We ran optB88-vdW//rev-vdW-DF2 on AlCl3(ads) on (Al,Ir)-terminated IrAl(110) with F preadsorbed at 9.8 nm⁻² (1.02 nm² cell) (remark: the same calculation in rev-vdW-DF2 missed its lab check on clean surfaces; the surface itself rearranges; the layer rearranges into a lower form than its reference; an adsorbed state may be short-lived; it may split as it lands; the layer has a lower arrangement that the search missed; the search may have missed a lower arrangement of the layer; may include a further rebuilding of the surface; it binds differently on the clean surface) and found that its adsorption energy penalty vs. the clean surface (positive = weaker binding) is -0.26 eV.

We ran r²SCAN+rVV10//rev-vdW-DF2 on CH2OH_ad on the ruthenium (10-15) facet already bearing Cp ligands at a surface density of 1.8 nm⁻² (1.69 nm² cell) (remark: the same calculation in rev-vdW-DF2 missed its lab check on clean surfaces; the clean surface's cell may differ in width) and found that its adsorption energy penalty vs. the clean surface (positive = weaker binding) is 0.39 eV.

When AlH(CH3)2/acac-covered RuAl(100) (Al-terminated, 2.5 acac/nm²) (1.61 nm² cell, acac: acetylacetonate) is calculated with rev-vdW-DF2 (remark: this method missed its lab check on clean surfaces; the clean surface's cell may differ in width), the adsorption energy penalty vs. the clean surface (positive = weaker binding) is 0.47 eV.

We ran optB88-vdW//rev-vdW-DF2 on COOH(ad) on a Rh(211) slab preloaded with 1.7 acac ligands per nm² (1.78 nm² cell, acac: acetylacetonate) (remark: the same calculation in rev-vdW-DF2 missed its lab check on clean surfaces; the clean surface's cell may differ in width) and found that its adsorption energy penalty vs. the clean surface (positive = weaker binding) is -0.32 eV.

When AlCl3(ads) on (Al,Sc)-terminated Al3Sc(111) with Br preadsorbed at 7.7 nm⁻² (1.16 nm² cell) is calculated with r²SCAN+rVV10//rev-vdW-DF2 (remark: the same calculation in rev-vdW-DF2 missed its lab check on clean surfaces; it binds differently on the clean surface), the adsorption energy penalty vs. the clean surface (positive = weaker binding) is 1.16 eV.

We ran r²SCAN+rVV10//rev-vdW-DF2 on TiCpCl3 adsorbed on Si-terminated C54-TiSi2(111) precovered with 3.3 (Cp) per nm² (1.82 nm² cell) (remark: the same calculation in rev-vdW-DF2 missed its lab check on clean surfaces; the clean surface's cell may differ in width) and found that its adsorption energy penalty vs. the clean surface (positive = weaker binding) is -0.07 eV.

When HCO(ad) on a Mo(321) slab preloaded with 1.8 acac ligands per nm² (1.67 nm² cell, acac: acetylacetonate) is calculated with r²SCAN+rVV10//rev-vdW-DF2 (remark: the same calculation in rev-vdW-DF2 missed its lab check on clean surfaces; the layer has a lower arrangement that the search missed; the clean surface's cell may differ in width), the adsorption energy penalty vs. the clean surface (positive = weaker binding) is -0.03 eV.

We ran rev-vdW-DF2 on OH adsorbed on Ir(111) precovered with 3.1 acac per nm² (1.61 nm² cell, acac: acetylacetonate) (remark: this method missed its lab check on clean surfaces; the layer rearranges into a lower form than its reference; an adsorbed state may be short-lived; the layer has a lower arrangement that the search missed; the search may have missed a lower arrangement of the layer; the clean surface's cell may differ in width) and found that its adsorption energy penalty vs. the clean surface (positive = weaker binding) is 0.00 eV.

When SiH2Cl2 adsorbed on Ru/Si-terminated CsCl-type RuSi(110) precovered with 14.4 Si per nm² (0.97 nm² cell) is calculated with r²SCAN+rVV10//rev-vdW-DF2 (remark: the same calculation in rev-vdW-DF2 missed its lab check on clean surfaces; an adsorbed state may be short-lived; it may split as it lands; it binds differently on the clean surface), the adsorption energy penalty vs. the clean surface (positive = weaker binding) is 1.51 eV.

We ran rev-vdW-DF2 on AlH(CH3) adsorbed on the Al/Ni-terminated (110) surface of NiAl at an acetylacetonate precoverage of 2.4 nm⁻² (1.64 nm² cell, acac: acetylacetonate) (remark: this method missed its lab check on clean surfaces; the clean surface's cell may differ in width) and found that its adsorption energy penalty vs. the clean surface (positive = weaker binding) is -0.45 eV.

When MoBr4 on Si-terminated tetragonal MoSi2(112) with 5.6 preadsorbed I atoms per nm² (1.24 nm² cell) is calculated with r²SCAN+rVV10//rev-vdW-DF2 (remark: the same calculation in rev-vdW-DF2 missed its lab check on clean surfaces; the surface itself rearranges; the layer rearranges into a higher form than its reference, and a lower one may exist; it may split as it lands; the search may have missed a lower arrangement of the layer), the adsorption energy penalty vs. the clean surface (positive = weaker binding) is 2.79 eV.

When adsorbed AlH(CH3)2 on the aluminum-terminated (001) surface of θ-phase CuAl2 precovered by 9.6 chlorine atoms per square nanometer (1.46 nm² cell) is calculated with rev-vdW-DF2 (remark: this method missed its lab check on clean surfaces; the surface itself rearranges; the layer rearranges into a higher form than its reference, and a lower one may exist; the layer has a lower arrangement that the search missed; may include a further rebuilding of the surface; it binds differently on the clean surface), the adsorption energy penalty vs. the clean surface (positive = weaker binding) is 0.33 eV.